Relaxed structures from a DFT study of a Ge dangling bond (backed by three Si) near the interface of SiO2 on relaxed Si0.75Ge0.25(001)

They can include metastable forms and reference structures, such as a clean host or a free molecule. Learned potentials proposed many of the starting structures, and made any amorphous part.

A reaction's end (Ge24H4O72Si112), relaxed in HSE06:
212
Lattice="10.9898 0 0 0 10.9898 0 0.0872 0.6446 30.3031" pbc="T T T"
H 2.723 8.34 0.061
O 10.605 5.278 0.164
O 10.91 0.359 0.337
O 5.292 9.118 0.442
O 3.516 10.942 0.409
Ge 6.604 1.203 0.553
Ge 1.714 7.315 0.563
Si 4.686 4.714 0.729
Si 0.953 1.528 0.831
Si 6.567 6.262 0.755
Si 9.862 10.184 0.812
Si 9.494 4.37 0.918
Si 5.766 8.232 1.741
Si 2.733 0.402 1.81
Si 5.588 2.905 1.947
Si 2.868 5.701 1.908
Si 0.105 8.493 1.948
Si 8.199 0.208 2.065
Si 10.829 2.969 2.191
Si 8.199 5.66 2.29
Si 4.203 7.109 3.245
Si 1.536 9.829 3.247
Si 4.141 1.614 3.276
Si 1.443 4.334 3.28
Si 9.681 7.15 3.341
Si 6.939 9.667 3.286
Si 9.525 1.557 3.487
Si 6.918 4.151 3.482
Ge 5.498 0.117 4.609
Ge 0.062 0.143 4.672
Si 2.798 2.971 4.669
Ge 5.496 5.65 4.688
Ge 0.049 5.696 4.68
Si 2.857 8.463 4.65
Si 8.333 8.456 4.736
Si 8.273 2.908 4.892
Ge 6.866 1.487 6.14
Ge 1.435 1.584 6.076
Si 4.125 4.299 6.107
Si 9.678 4.318 6.131
Ge 6.941 7.044 6.085
Ge 1.458 7.099 6.071
Si 4.158 9.79 6.085
Si 9.679 9.792 6.121
Si 5.536 8.441 7.443
Si 2.81 0.173 7.454
Si 0.05 2.947 7.471
Si 5.497 2.927 7.47
Si 2.791 5.68 7.466
Si 8.307 5.668 7.484
Si 0.049 8.437 7.48
Si 8.312 11.142 7.489
Si 4.139 1.566 8.825
Si 9.662 1.571 8.812
Si 1.433 4.295 8.814
Si 6.929 4.271 8.805
Si 4.159 7.073 8.794
Si 9.649 7.068 8.824
Si 1.447 9.791 8.82
Si 6.927 9.775 8.809
Si 8.315 2.935 10.176
Si 2.805 2.953 10.179
Ge 11.007 5.644 10.184
Ge 5.52 5.662 10.162
Si 2.82 8.431 10.184
Si 8.281 8.438 10.173
Ge 0.051 11.169 10.197
Ge 5.542 11.166 10.187
Si 9.63 9.78 11.547
Ge 1.456 1.603 11.615
Ge 6.953 1.588 11.607
Si 4.149 4.295 11.57
Si 9.642 4.269 11.595
Ge 1.439 7.03 11.578
Ge 6.911 7.065 11.582
Si 4.172 9.783 11.576
Si 5.551 3.009 12.947
Si 8.282 5.651 12.93
Si 10.973 8.397 12.88
Si 2.863 11.176 12.943
Si 0.044 2.972 12.999
Si 2.789 5.609 12.975
Si 5.502 8.423 12.971
Si 8.334 11.153 12.958
Si 1.38 9.78 14.128
Si 4.257 1.598 14.284
Si 9.658 1.594 14.315
Si 6.878 4.402 14.346
Si 4.08 7.048 14.301
Si 9.655 6.985 14.27
Si 6.973 9.742 14.273
Si 1.442 4.274 14.417
Si 8.289 3.014 15.615
Si 2.64 8.419 15.553
Si 8.341 8.377 15.63
Ge 0.083 11.143 15.613
Ge 5.684 11.177 15.641
Si 2.827 2.829 15.724
Ge 0.06 5.727 15.793
Ge 5.471 5.81 15.775
Ge 3.751 10.15 16.683
Si 2.017 0.827 16.82
Si 10.12 9.347 16.826
Si 7.113 1.584 16.996
Si 0.871 7.702 16.957
Si 4.199 4.234 17.058
Si 6.898 7.246 17.124
Ge 9.756 4.13 17.158
H 10.766 3.065 17.606
O 8.342 0.973 17.923
O 7.55 6.114 18.083
H 3.943 9.747 18.136
Si 5.459 2.626 18.248
O 3.275 5.064 18.175
O 6.321 8.381 18.172
O 9.727 9.777 18.374
O 1.842 0.689 18.483
O 4.336 1.496 18.647
O 1.088 7.588 18.607
Si 8.732 5.399 18.913
Si 8.835 10.933 19.064
O 0.871 5.104 19.299
Si 2.903 1.508 19.395
O 2.246 2.961 19.385
Si 2.366 4.535 19.406
O 9.75 6.555 19.444
Si 6.46 9.048 19.641
O 6.05 3.144 19.663
Si 0.359 6.595 19.656
O 7.483 10.289 19.672
O 9.714 0.696 20.211
O 8.056 4.71 20.221
O 5.007 9.575 20.157
Si 6.608 4.197 20.73
O 2.968 4.928 20.84
O 6.983 7.979 20.752
O 3.159 1.061 20.912
O 5.533 5.394 20.857
O 3.799 7.383 20.89
O 0.746 6.909 21.187
Si 4.109 5.889 21.414
Si 4.201 8.866 21.378
Si 10.285 11.32 21.686
O 2.886 9.667 21.835
O 0.882 0.506 21.925
O 9.982 9.753 21.888
O 6.771 3.428 22.129
Si 2.461 11.213 22.095
Si 6.738 8.035 22.357
O 5.274 8.701 22.601
Si 0.436 6.653 22.747
O 9.498 1.174 22.808
O 6.851 6.549 22.949
O 4.03 5.843 23.02
O 10.926 5.167 23.146
O 10.129 7.511 23.126
O 7.837 8.93 23.104
Si 9.441 8.943 23.161
O 3.001 0.619 23.562
Si 6.373 3.08 23.648
O 1.752 6.998 23.629
O 5.028 2.212 23.745
Si 9.094 1.852 24.215
Si 3.094 6.329 24.248
O 7.525 2.155 24.262
O 9.921 3.202 24.387
Si 7.041 5.874 24.405
O 6.225 4.476 24.461
Si 10.038 4.79 24.451
Si 3.95 1.395 24.62
O 8.599 5.513 24.55
O 9.849 9.557 24.56
O 2.769 5.045 25.152
O 3.89 7.401 25.157
O 3.048 2.465 25.413
O 9.402 0.931 25.494
O 6.48 6.932 25.504
O 4.643 11.427 25.738
O 10.817 5.197 25.798
Si 10.058 10.497 25.811
O 0.664 10.631 26.015
Si 3.154 3.873 26.177
Si 5.124 7.521 26.205
O 5.222 9.063 26.685
O 4.594 4.083 26.875
Si 4.488 10.465 27.046
O 9.392 9.848 27.135
O 2.907 10.248 27.303
O 2.148 3.87 27.413
Si 10.562 5.119 27.381
Si 1.428 10.843 27.419
O 4.868 6.613 27.518
O 9.069 5.637 27.74
O 1.348 1.412 27.766
O 10.704 3.593 27.949
Si 5.131 5.091 28.014
O 0.657 6.121 28.062
Si 1.167 2.926 28.248
O 6.694 4.713 28.152
O 0.619 10.009 28.542
O 5.057 11.082 28.451
Si 10.051 9.533 28.573
Si 7.941 5.429 28.871
O 10.087 7.982 28.96
Si 0.297 6.97 29.396
O 4.427 4.942 29.464
O 7.376 6.807 29.548
H 7.408 2.383 29.626
O 9.24 10.313 29.726
O 1.538 2.992 29.811
O 8.555 4.478 30.048
Si 5.067 11.214 30.092

A reaction's end (Ge24H4O72Si112), relaxed in HSE06:
212
Lattice="10.9898 0 0 0 10.9898 0 0.0872 0.6446 30.3031" pbc="T T T"
Ge 6.697 1.372 0.108
H 2.724 8.359 0.058
O 10.628 5.289 0.18
O 10.852 0.383 0.4
O 5.271 9.123 0.435
O 3.494 10.929 0.394
Ge 1.726 7.319 0.552
Si 4.715 4.666 0.743
Si 6.563 6.256 0.748
Si 0.95 1.519 0.841
Si 9.832 10.167 0.815
Si 9.494 4.396 0.917
Si 5.743 8.229 1.717
Si 7.899 0.073 1.759
Si 2.745 0.399 1.794
Si 5.645 2.801 1.874
Si 2.895 5.705 1.893
Si 0.102 8.486 1.946
Si 10.893 3.035 2.178
Si 8.19 5.663 2.293
H 8.548 1.237 2.684
Si 4.154 1.631 3.247
Si 4.211 7.105 3.242
Si 1.553 9.816 3.227
Si 1.484 4.376 3.295
Si 9.68 7.148 3.34
Si 6.896 9.656 3.293
Si 6.903 4.116 3.437
Si 9.729 1.733 3.671
Ge 5.481 0.134 4.599
Si 2.867 8.462 4.648
Si 2.813 2.971 4.661
Ge 5.508 5.633 4.669
Ge 0.056 5.712 4.687
Si 8.327 8.459 4.723
Ge 0.097 11.077 4.7
Si 8.255 2.971 4.945
Ge 6.866 1.482 6.139
Ge 1.442 1.604 6.081
Si 4.131 4.302 6.104
Ge 6.937 7.044 6.074
Ge 1.465 7.111 6.077
Si 4.158 9.8 6.084
Si 9.659 9.783 6.132
Si 9.689 4.36 6.165
Si 5.534 8.444 7.437
Si 2.81 0.18 7.458
Si 8.309 0.159 7.497
Si 5.501 2.933 7.47
Si 0.047 2.956 7.481
Si 2.797 5.683 7.465
Si 8.303 5.696 7.503
Si 0.05 8.442 7.486
Si 4.142 1.574 8.826
Si 9.661 1.577 8.819
Si 1.438 4.301 8.817
Si 6.93 4.278 8.808
Si 4.16 7.078 8.794
Si 9.651 7.083 8.839
Si 1.446 9.8 8.824
Si 6.924 9.776 8.81
Si 8.313 2.94 10.181
Si 2.807 2.958 10.183
Ge 11.009 5.648 10.188
Ge 5.52 5.667 10.164
Si 2.819 8.435 10.184
Si 8.28 8.449 10.183
Ge 0.051 11.175 10.204
Ge 5.54 11.169 10.188
Ge 1.457 1.608 11.619
Ge 6.951 1.591 11.609
Si 4.149 4.3 11.574
Si 9.642 4.273 11.598
Ge 1.44 7.035 11.58
Ge 6.911 7.068 11.585
Si 4.171 9.786 11.577
Si 9.629 9.788 11.555
Si 5.549 3.012 12.949
Si 8.281 5.654 12.933
Si 10.971 8.4 12.882
Si 2.862 11.177 12.944
Si 0.043 2.975 13.002
Si 2.788 5.613 12.977
Si 5.5 8.426 12.973
Si 8.332 11.159 12.963
Si 1.379 9.781 14.131
Si 4.256 1.6 14.285
Si 9.657 1.598 14.319
Si 6.878 4.404 14.348
Si 9.654 6.987 14.271
Si 4.079 7.051 14.303
Si 6.971 9.744 14.274
Si 1.44 4.278 14.42
Si 8.288 3.017 15.619
Si 2.638 8.42 15.556
Si 8.337 8.378 15.63
Ge 0.08 11.144 15.614
Ge 5.682 11.178 15.64
Si 2.825 2.829 15.723
Ge 0.056 5.728 15.796
Ge 5.469 5.81 15.775
Ge 3.751 10.151 16.684
Si 2.016 0.826 16.82
Si 10.116 9.348 16.828
Si 7.109 1.583 16.996
Si 0.868 7.703 16.959
Si 4.196 4.233 17.057
Si 6.894 7.246 17.124
Ge 9.755 4.13 17.163
H 10.769 3.064 17.601
O 8.337 0.969 17.922
O 7.547 6.114 18.081
H 3.944 9.75 18.137
Si 5.455 2.624 18.246
O 3.269 5.063 18.171
O 6.315 8.38 18.17
O 9.722 9.776 18.375
O 1.839 0.685 18.481
O 4.331 1.496 18.647
O 1.085 7.589 18.608
Si 8.727 5.401 18.915
Si 8.827 10.931 19.065
O 0.865 5.104 19.291
Si 2.897 1.506 19.395
O 2.237 2.958 19.376
Si 2.358 4.532 19.401
O 9.746 6.558 19.443
Si 6.453 9.044 19.641
O 6.051 3.145 19.656
Si 0.356 6.594 19.656
O 7.475 10.285 19.67
O 9.705 0.695 20.211
O 8.051 4.714 20.222
O 5 9.569 20.155
Si 6.602 4.197 20.728
O 6.977 7.972 20.749
O 2.961 4.921 20.834
O 3.152 1.06 20.912
O 5.525 5.391 20.852
O 3.789 7.377 20.888
O 0.744 6.9 21.186
Si 4.1 5.883 21.412
Si 4.193 8.859 21.377
Si 10.278 11.314 21.685
O 2.88 9.663 21.831
O 0.875 0.5 21.92
O 9.975 9.746 21.88
O 6.762 3.423 22.122
Si 2.453 11.209 22.094
Si 6.732 8.026 22.355
O 5.267 8.692 22.598
Si 0.428 6.639 22.745
O 9.492 1.167 22.809
O 6.847 6.54 22.945
O 4.02 5.831 23.016
O 10.913 5.153 23.137
O 10.12 7.5 23.116
O 7.831 8.923 23.098
Si 9.436 8.934 23.153
O 2.991 0.614 23.561
Si 6.361 3.072 23.642
O 1.742 6.979 23.631
O 5.019 2.203 23.734
Si 9.083 1.844 24.215
Si 3.086 6.312 24.249
O 7.516 2.152 24.253
O 9.918 3.189 24.394
Si 10.031 4.777 24.447
Si 7.033 5.862 24.401
O 6.212 4.467 24.454
O 8.591 5.496 24.545
Si 3.948 1.382 24.618
O 9.847 9.547 24.55
O 2.766 5.027 25.154
O 3.884 7.385 25.152
O 3.05 2.452 25.418
O 9.376 0.916 25.492
O 6.474 6.917 25.5
O 4.646 11.41 25.726
O 10.817 5.198 25.787
Si 10.046 10.488 25.802
O 0.649 10.639 26.001
Si 3.159 3.859 26.182
Si 5.117 7.507 26.201
O 5.223 9.048 26.667
O 4.599 4.073 26.877
Si 4.481 10.446 27.036
O 9.391 9.825 27.125
O 2.893 10.218 27.254
O 2.157 3.855 27.421
Si 10.566 5.108 27.37
Si 1.429 10.832 27.399
O 4.858 6.602 27.515
O 9.079 5.637 27.73
O 1.358 1.398 27.765
O 10.704 3.577 27.923
Si 5.135 5.084 28.015
O 6.703 4.725 28.136
O 0.67 6.094 28.064
Si 1.163 2.911 28.24
O 5.02 11.047 28.444
O 0.623 10.003 28.53
Si 10.061 9.513 28.556
Si 7.949 5.428 28.861
O 10.104 7.962 28.941
Si 0.316 6.96 29.387
O 4.44 4.933 29.469
O 7.384 6.804 29.547
O 9.254 10.282 29.715
O 1.504 2.977 29.81
O 8.584 4.49 30.037
Si 5.084 11.253 30.092
